We ran r²SCAN on the (001) surface of LaIrGe (I41md) (ending in La over Ge and, on the other side, ending in Ir over Ge) and found that its averaged surface energy E_surf is 1.53 J/m^2 and its mean direction-averaged surface stress (tensile positive) is -0.5 N/m.